DFT results

crystal & system & theory & remark & E$_{diss}$ at 0 K [eV] \\
\hline
gas-phase dissociation Cu(NMe2)2⁻ → Cu(NMe2) + NMe2⁻ & - & ωB97M-V//ωB97X-D3(BJ) & not checked against measurements; the double hybrid and the other functionals disagree & 3.62 \\
gas-phase dissociation BF3(NCMe)⁺ (in loosely held pieces) → BF3 + MeCN⁺ & NCMe: acetonitrile & ωB97M-V//ωB97X-D3(BJ) & not checked against measurements & 0.26 \\
loss of CO from gas-phase Mo(CO)$_2$⁺ to form Mo(CO)⁺ & - & ωB97M-V//ωB97X-D3(BJ) & not checked against measurements & 1.10 \\
gas-phase dissociation TeEtF⁻ → TeF + C2H5⁻ & - & ωB97M-V//ωB97X-D3(BJ) & not checked against measurements & 3.42 \\